intermetallic MnNiAu in Cmcm, No. 63 | r2SCAN | maximum ρλ over the transport axes 17.3 ×10⁻¹⁶ Ω m²
intermetallic Ag8Sn3 in C2/m, No. 12 | r2SCAN | nearest-neighbour bond length d(Ag–Sn) 2.91 angstrom | distance between nearest silver atoms 2.95 angstrom